{"formula": "SiH2CH3 adsorbed on the Si/Ti termination of Ti5Si3(0001)", "xc": "rev-vdW-DF2", "remark": "the program warned about an electronic state", "shortest bond from adsorbate Si to surface Ti [Å]": 2.53, "shortest bond from adsorbate H to surface Ti [Å]": 2.08, "longest C-H bond length within the adsorbate [Å]": 1.12, "C-Si bond length within the adsorbate [Å]": 1.89, "Si-H bond length within the adsorbate [Å]": 1.57}